Calculated properties

ordered Ge0.3125Si0.6875 (space group P1), interstitial H
functional: r²SCAN
change in cell volume induced by one extra hydrogen atom: 8.2 Å3
M_tot(host cell + one H atom) − M_tot(host cell): 0.00 μ_B